Relaxed structures from a DFT study of Nb on Si's site at the C core of the 30° Shockley partial in SiC (F-43m)

They can include metastable forms and reference structures, such as a clean host or a free molecule. Learned potentials proposed many of the starting structures, and made any amorphous part.

The defect in the dipole's cell (C288NbSi287, charge +1), relaxed in r2SCAN:
576
Lattice="16.4965 -15.1155 0.7512 15.6266 15.1155 -0.6638 0 0 12.3218" pbc="T T T"
C 9.608 7.235 -0.279
Si 20.341 5.343 -0.166
C 20.32 7.223 -0.17
Si 11.406 7.858 -0.192
Si 22.09 7.852 -0.223
C 11.424 9.75 -0.17
Si 18.619 2.83 -0.082
C 13.221 4.709 -0.149
C 18.572 4.713 -0.125
Si 15.006 5.337 -0.125
C 14.986 7.222 -0.134
Si 16.767 7.848 -0.127
C 16.77 9.735 -0.101
Si 13.22 10.372 -0.107
Si 18.545 10.358 -0.117
C 18.565 12.245 -0.062
Si 11.69 0.298 0.04
C 13.268 12.262 -0.035
Si 15.066 12.898 -0.014
Si 20.634 -2.186 0.176
C 10.004 -0.426 0.2
C 22.52 -5.329 0.313
C 24.322 -2.758 0.331
Si 9.998 -2.312 0.254
Si 8.251 -4.835 0.381
Si 24.315 -4.677 0.384
C 8.272 -3.011 0.39
C 6.46 -5.398 0.461
Si 4.696 -2.24 0.563
Si 26.15 -2.173 0.652
C 4.719 -0.339 0.687
C 31.683 -0.322 0.848
Si 3.032 0.321 0.757
Si 29.927 0.317 0.899
C 3.231 2.211 0.917
C 26.305 -0.286 0.956
Si 5.046 2.825 0.98
Si 26.524 2.892 1.138
C 5.096 4.716 1.055
C 26.546 4.764 1.172
Si 6.896 5.332 1.185
Si 8.707 7.878 1.236
C 7.338 -0.522 1.336
C 8.777 2.127 1.289
C 24.752 2.347 1.257
C 10.521 4.698 1.318
Si 22.995 5.383 1.289
C 22.983 7.251 1.3
Si 10.562 2.809 1.374
Si 21.273 2.844 1.4
C 15.902 4.709 1.423
C 21.235 4.727 1.366
Si 12.314 5.334 1.376
Si 17.678 5.338 1.415
C 12.303 7.223 1.361
C 17.656 7.221 1.408
Si 19.431 7.845 1.382
Si 14.092 7.851 1.404
C 14.105 9.74 1.432
C 19.427 9.726 1.404
C 23.089 -0.309 1.489
Si 19.602 0.32 1.548
C 14.178 2.193 1.464
C 19.516 2.205 1.463
Si 15.954 2.825 1.468
Si 15.89 10.368 1.45
C 15.931 12.258 1.514
Si 17.714 12.893 1.505
C 12.531 -0.33 1.618
C 17.846 -0.318 1.579
Si 8.98 0.254 1.617
Si 14.289 0.308 1.578
Si 24.728 0.528 1.592
C 14.402 -12.903 1.694
Si 16.183 -12.272 1.674
C 16.231 -10.382 1.732
Si 18.015 -9.753 1.742
Si 16.222 -4.721 1.736
C 16.174 -2.835 1.685
Si 12.617 -2.221 1.708
Si 17.945 -2.203 1.68
Si 12.691 -9.741 1.781
C 12.692 -7.86 1.8
C 18.032 -7.863 1.763
Si 14.466 -7.235 1.766
Si 19.818 -7.235 1.797
C 14.448 -5.349 1.753
C 19.811 -5.345 1.777
Si 10.894 -4.757 1.827
Si 21.597 -4.708 1.825
C 10.866 -2.877 1.798
C 21.557 -2.821 1.76
Si 23.335 -2.157 1.783
C 23.413 -7.879 1.913
Si 9.136 -7.259 1.903
C 9.127 -5.39 1.92
Si 7.347 -2.33 1.88
C 25.22 -5.328 1.96
Si 5.57 -4.774 2.018
Si 27.026 -4.724 2.11
C 5.581 -2.902 2.05
C 27.066 -2.833 2.188
Si 5.768 0.269 2.155
Si 28.884 -2.216 2.264
C 2.181 -0.327 2.288
Si 0.435 0.315 2.333
C 29.031 -0.323 2.418
Si 27.297 0.323 2.505
C 5.98 2.151 2.506
C 27.379 2.224 2.648
Si 25.662 5.381 2.735
Si 7.804 2.745 2.766
Si 23.891 2.946 2.826
C 7.81 4.662 2.753
C 23.877 4.798 2.818
Si 9.604 5.323 2.833
C 9.607 7.228 2.801
C 22.164 2.224 2.941
C 13.218 4.705 2.933
Si 20.343 5.347 2.914
C 14.987 7.222 2.947
C 20.323 7.228 2.91
Si 11.403 7.856 2.888
Si 22.094 7.862 2.857
C 11.42 9.75 2.911
Si 22.225 0.332 3.04
C 11.48 2.181 2.954
C 16.856 2.197 3.019
Si 13.267 2.82 2.984
Si 18.621 2.831 2.997
C 18.574 4.715 2.954
Si 15.003 5.336 2.956
Si 16.769 7.85 2.953
C 16.776 9.739 2.979
Si 13.216 10.371 2.975
Si 18.555 10.364 2.963
C 13.259 12.263 3.049
C 18.596 12.256 3.015
C 15.195 -0.322 3.122
C 20.487 -0.309 3.115
Si 11.591 0.301 3.131
Si 16.95 0.312 3.105
Si 15.055 12.897 3.069
C 17.057 -12.904 3.204
Si 18.849 -12.272 3.216
C 13.516 -2.844 3.245
C 18.855 -2.831 3.245
Si 15.277 -2.208 3.213
C 9.796 -0.35 3.226
Si 13.529 -12.268 3.254
C 13.568 -10.378 3.305
C 18.903 -10.382 3.283
Si 15.346 -9.751 3.282
Si 20.697 -9.758 3.336
C 15.355 -7.862 3.302
Si 17.136 -7.234 3.3
C 11.791 -5.367 3.349
C 17.121 -5.347 3.285
Si 13.557 -4.729 3.295
Si 18.902 -4.718 3.3
Si 9.948 -2.233 3.324
Si 20.63 -2.192 3.261
C 10.034 -7.87 3.416
C 20.72 -7.863 3.351
Si 11.805 -7.245 3.355
Si 22.513 -7.232 3.425
C 22.521 -5.326 3.393
C 24.331 -2.748 3.408
C 6.455 -5.378 3.541
Si 8.219 -4.75 3.465
Si 24.318 -4.674 3.463
C 8.184 -2.83 3.472
Si 4.758 -2.247 3.638
Si 26.18 -2.185 3.73
C 4.928 -0.352 3.738
Si 3.132 0.304 3.819
C 31.653 -0.323 3.936
C 26.42 -0.318 4.048
Si 29.904 0.317 3.991
Si 24.775 0.527 3.957
C 3.256 2.199 3.99
Si 5.064 2.815 4.048
C 5.101 4.712 4.126
Si 26.538 2.9 4.224
C 24.782 2.341 4.343
C 26.552 4.769 4.254
Si 6.901 5.324 4.254
Si 8.707 7.877 4.314
C 8.747 2.126 4.397
C 10.516 4.693 4.402
C 21.234 4.729 4.446
Si 22.993 5.388 4.376
C 12.302 7.222 4.441
C 22.983 7.256 4.38
C 14.183 2.194 4.542
C 19.513 2.206 4.543
Si 10.551 2.799 4.459
Si 15.956 2.826 4.547
Si 21.269 2.846 4.483
C 15.904 4.71 4.503
Si 12.311 5.331 4.456
Si 17.679 5.338 4.495
C 17.658 7.222 4.488
Si 19.432 7.847 4.463
Si 14.092 7.85 4.483
C 14.106 9.74 4.511
C 19.428 9.727 4.488
Si 15.892 10.368 4.529
C 23.197 -0.272 4.595
Si 14.291 0.309 4.637
Si 19.592 0.321 4.637
C 15.934 12.258 4.588
Si 17.719 12.895 4.576
C 12.538 -0.33 4.658
C 17.84 -0.318 4.662
C 14.394 -12.903 4.776
Si 16.177 -12.27 4.755
C 16.228 -10.38 4.813
Si 18.013 -9.749 4.822
C 18.031 -7.86 4.844
Si 14.468 -7.234 4.848
C 14.449 -5.349 4.836
Si 16.223 -4.721 4.818
C 10.862 -2.863 4.841
C 16.175 -2.835 4.767
C 21.573 -2.806 4.839
Si 12.616 -2.217 4.772
Si 17.944 -2.203 4.762
Si 8.925 0.264 4.816
Si 12.695 -9.739 4.864
C 12.695 -7.86 4.883
Si 19.819 -7.231 4.877
C 19.814 -5.339 4.857
Si 10.893 -4.746 4.888
Si 21.603 -4.699 4.904
Si 23.364 -2.139 4.87
C 23.414 -7.883 4.988
Si 9.137 -7.256 4.964
C 9.129 -5.387 4.965
C 25.218 -5.329 5.04
Si 5.572 -4.772 5.108
Si 7.335 -2.3 5.115
Si 27.024 -4.726 5.195
C 5.577 -2.902 5.16
C 27.061 -2.834 5.281
C 2.197 -0.324 5.332
Si 28.877 -2.21 5.353
Si 0.445 0.315 5.389
Si 5.714 0.293 5.377
C 29.006 -0.316 5.522
Si 27.25 0.336 5.606
C 5.953 2.181 5.601
C 7.338 -0.486 5.679
C 27.378 2.229 5.734
Si 7.79 2.771 5.848
C 7.804 4.68 5.833
Si 25.657 5.385 5.815
Si 23.897 2.905 5.895
C 23.881 4.778 5.893
Si 9.603 5.329 5.911
C 9.607 7.233 5.881
Si 22.093 7.858 5.937
C 11.502 2.187 6.032
C 22.161 2.226 6.016
C 13.224 4.712 6.013
C 18.573 4.714 6.036
Si 15.007 5.339 6.035
Si 20.342 5.346 5.995
C 14.988 7.224 6.027
C 20.323 7.226 5.991
Si 11.405 7.857 5.968
Si 16.768 7.85 6.033
C 11.424 9.749 5.991
Si 18.548 10.361 6.042
Si 22.259 0.344 6.102
C 16.856 2.197 6.101
Si 13.277 2.828 6.06
Si 18.62 2.831 6.078
C 16.772 9.737 6.06
Si 13.22 10.371 6.054
C 18.57 12.248 6.097
C 13.269 12.262 6.126
Si 15.066 12.898 6.147
C 15.183 -0.32 6.201
C 20.504 -0.302 6.179
Si 11.676 0.303 6.187
Si 16.943 0.312 6.185
C 17.061 -12.904 6.278
Si 13.527 -12.268 6.339
Si 18.854 -12.273 6.288
C 13.507 -2.839 6.323
C 18.858 -2.829 6.324
Si 15.272 -2.206 6.293
Si 20.634 -2.186 6.336
C 9.982 -0.362 6.253
C 13.569 -10.379 6.388
C 18.905 -10.383 6.357
Si 15.346 -9.751 6.364
Si 20.698 -9.761 6.409
C 15.357 -7.862 6.383
C 20.72 -7.864 6.428
Si 11.801 -7.238 6.433
Si 17.137 -7.234 6.381
C 11.782 -5.357 6.424
C 17.124 -5.346 6.366
Si 13.552 -4.725 6.374
Si 18.904 -4.716 6.38
Si 9.993 -2.256 6.39
C 10.025 -7.854 6.496
Si 22.513 -7.232 6.5
C 22.519 -5.327 6.472
Si 8.254 -4.817 6.535
Si 24.314 -4.677 6.543
C 8.277 -2.993 6.534
C 24.322 -2.758 6.491
C 6.465 -5.391 6.62
Si 4.704 -2.234 6.718
Si 26.15 -2.172 6.813
C 4.736 -0.335 6.832
Si 3.045 0.321 6.912
C 31.683 -0.322 7.011
C 26.304 -0.285 7.117
Si 29.928 0.317 7.061
C 3.235 2.213 7.075
Si 5.05 2.83 7.128
C 5.095 4.721 7.212
Si 26.524 2.893 7.299
C 26.546 4.765 7.333
Si 6.895 5.344 7.328
C 7.37 -0.497 7.427
C 24.752 2.348 7.419
Si 22.996 5.386 7.449
Si 8.707 7.883 7.393
C 8.785 2.159 7.453
Si 10.568 2.821 7.525
C 10.526 4.708 7.479
C 21.236 4.729 7.526
Si 12.317 5.34 7.535
C 12.306 7.228 7.522
C 22.984 7.256 7.46
Si 19.434 7.85 7.542
C 14.185 2.196 7.624
C 19.517 2.206 7.624
Si 15.958 2.828 7.628
Si 21.273 2.845 7.561
C 15.906 4.712 7.584
Si 17.681 5.34 7.576
C 17.659 7.224 7.569
Si 14.095 7.854 7.564
C 14.107 9.743 7.593
C 19.432 9.732 7.565
Si 15.893 10.37 7.61
C 17.847 -0.317 7.74
C 23.088 -0.308 7.65
Si 9.004 0.284 7.682
Si 14.297 0.311 7.731
Si 19.603 0.321 7.709
C 15.935 12.26 7.674
Si 17.719 12.894 7.664
Si 16.183 -12.272 7.835
C 16.175 -2.834 7.846
Si 17.946 -2.202 7.841
C 12.547 -0.326 7.758
Si 24.728 0.529 7.753
C 14.402 -12.903 7.856
C 16.231 -10.382 7.893
Si 18.016 -9.753 7.903
Si 12.692 -9.74 7.943
C 18.032 -7.863 7.924
Si 14.467 -7.234 7.927
C 14.448 -5.349 7.914
C 19.811 -5.344 7.938
Si 16.223 -4.72 7.897
C 10.868 -2.865 7.935
C 21.557 -2.82 7.921
Si 12.622 -2.215 7.861
Si 23.335 -2.156 7.943
C 12.693 -7.859 7.961
Si 19.818 -7.235 7.957
Si 10.895 -4.747 7.977
Si 21.598 -4.708 7.985
Si 7.357 -2.299 8.008
C 23.412 -7.871 8.067
Si 9.136 -7.25 8.063
C 9.126 -5.376 8.079
C 25.22 -5.325 8.12
Si 5.576 -4.765 8.175
C 5.593 -2.89 8.207
Si 27.027 -4.723 8.27
C 27.067 -2.832 8.348
Si 5.797 0.283 8.281
Si 28.884 -2.215 8.425
C 2.193 -0.325 8.447
Si 0.442 0.316 8.493
C 29.031 -0.322 8.579
Si 27.297 0.323 8.666
C 5.987 2.166 8.662
C 27.379 2.224 8.809
Si 7.795 2.807 8.883
C 7.804 4.703 8.897
Si 25.662 5.383 8.895
Si 23.891 2.947 8.987
C 23.877 4.8 8.978
Si 9.606 5.34 8.985
C 9.609 7.239 8.961
Si 11.406 7.862 9.048
Si 22.095 7.864 9.016
C 11.488 2.19 9.111
C 22.164 2.225 9.102
Si 13.278 2.827 9.141
C 13.222 4.711 9.093
C 18.575 4.716 9.115
Si 15.008 5.339 9.116
Si 20.344 5.348 9.074
C 14.989 7.225 9.107
C 20.325 7.231 9.071
Si 16.771 7.852 9.113
C 16.779 9.741 9.14
C 11.422 9.755 9.072
Si 13.218 10.374 9.135
Si 18.558 10.366 9.122
Si 22.225 0.333 9.201
C 16.857 2.198 9.181
Si 18.622 2.832 9.158
C 13.261 12.264 9.209
C 18.602 12.26 9.176
Si 15.057 12.898 9.229
C 9.858 -0.371 9.27
C 15.194 -0.321 9.283
C 20.487 -0.309 9.277
Si 11.629 0.31 9.261
Si 16.95 0.312 9.266
C 17.06 -12.904 9.364
Si 13.529 -12.267 9.415
Si 18.852 -12.272 9.374
C 18.905 -10.382 9.443
Si 15.346 -9.75 9.443
C 17.122 -5.346 9.447
C 13.514 -2.842 9.404
C 18.855 -2.831 9.406
Si 15.277 -2.207 9.374
Si 20.63 -2.192 9.422
C 13.568 -10.377 9.467
Si 20.698 -9.756 9.494
C 15.356 -7.862 9.463
C 20.721 -7.861 9.511
Si 11.805 -7.242 9.513
Si 17.136 -7.234 9.461
C 11.789 -5.362 9.504
Si 13.557 -4.727 9.454
Si 18.903 -4.718 9.462
Si 9.962 -2.245 9.462
C 10.033 -7.867 9.575
Si 22.514 -7.229 9.583
C 22.521 -5.324 9.553
Si 8.217 -4.741 9.625
Si 24.318 -4.672 9.623
C 8.182 -2.797 9.629
C 24.332 -2.747 9.568
C 6.457 -5.372 9.701
Si 4.767 -2.245 9.792
Si 26.18 -2.184 9.891
C 4.96 -0.348 9.893
Si 3.144 0.305 9.976
C 31.656 -0.323 10.095
Si 24.774 0.527 10.118
C 3.26 2.2 10.149
C 26.42 -0.317 10.209
Si 29.906 0.318 10.151
Si 5.064 2.82 10.204
C 5.103 4.714 10.287
Si 26.538 2.9 10.384
C 26.551 4.769 10.414
Si 6.899 5.337 10.41
C 8.726 2.267 10.508
C 24.782 2.341 10.504
Si 22.993 5.388 10.536
C 22.982 7.256 10.54
Si 8.708 7.882 10.475
Si 10.576 2.834 10.607
Si 21.269 2.846 10.645
C 10.523 4.715 10.561
C 21.234 4.729 10.607
Si 12.32 5.342 10.616
C 12.305 7.229 10.601
C 17.657 7.221 10.649
Si 19.431 7.845 10.624
Si 14.095 7.854 10.644
C 19.425 9.725 10.649
C 14.183 2.194 10.703
C 19.512 2.205 10.704
Si 15.957 2.826 10.708
C 15.904 4.71 10.664
Si 17.679 5.338 10.656
C 14.108 9.742 10.672
Si 15.893 10.369 10.689
C 15.936 12.259 10.748
Si 17.72 12.895 10.736
C 12.532 -0.33 10.82
C 17.838 -0.318 10.825
C 23.197 -0.272 10.756
Si 14.292 0.308 10.8
Si 19.591 0.32 10.799
C 14.395 -12.903 10.937
Si 16.179 -12.27 10.915
C 16.173 -2.835 10.929
Si 12.617 -2.22 10.933
Si 17.943 -2.203 10.924
C 16.229 -10.38 10.974
Si 12.695 -9.738 11.024
Si 18.014 -9.75 10.983
C 12.694 -7.857 11.043
C 18.032 -7.86 11.005
Si 14.467 -7.233 11.009
Si 19.82 -7.232 11.038
C 14.448 -5.348 10.996
C 19.815 -5.34 11.019
Si 10.894 -4.752 11.046
Si 16.222 -4.72 10.979
C 10.858 -2.865 10.999
C 21.574 -2.807 11.001
Si 23.364 -2.139 11.031
Nb 8.891 0.272 10.977
Si 9.136 -7.256 11.123
C 9.126 -5.384 11.125
Si 21.604 -4.7 11.066
C 23.415 -7.876 11.151
C 25.219 -5.326 11.202
Si 5.568 -4.781 11.269
C 5.566 -2.911 11.322
Si 7.323 -2.335 11.3
Si 27.025 -4.724 11.356
C 27.062 -2.833 11.442
Si 28.877 -2.209 11.514
C 2.202 -0.323 11.49
Si 0.447 0.316 11.548
Si 5.689 0.296 11.557
C 29.006 -0.316 11.682
Si 27.25 0.336 11.767
C 5.946 2.183 11.764
C 27.378 2.229 11.895
C 7.273 -0.547 12.001
Si 7.768 2.799 12.019
C 7.803 4.694 12.001
Si 25.657 5.384 11.975
Si 23.896 2.905 12.056
C 23.881 4.777 12.053
Si 9.606 5.335 12.077
C 11.488 2.179 12.191
C 22.161 2.226 12.177
Si 13.277 2.826 12.22
C 20.504 -0.303 12.34
Si 16.94 0.311 12.348
Si 22.259 0.344 12.263
C 16.853 2.196 12.262
C 17.062 -12.904 12.438
Si 18.856 -12.273 12.449
C 15.176 -0.321 12.366
Si 13.527 -12.268 12.499
C 13.568 -10.378 12.548
C 18.907 -10.383 12.518
Si 15.346 -9.75 12.524
C 15.357 -7.862 12.544
Si 17.137 -7.234 12.542
C 17.123 -5.347 12.527
Si 13.551 -4.726 12.536
Si 18.904 -4.717 12.541
C 13.503 -2.839 12.486
C 18.858 -2.83 12.485
Si 15.27 -2.207 12.455
Si 20.7 -9.762 12.573
C 20.722 -7.866 12.591
Si 11.8 -7.239 12.594
C 11.779 -5.357 12.587
C 10.024 -7.856 12.655
Si 22.514 -7.234 12.666
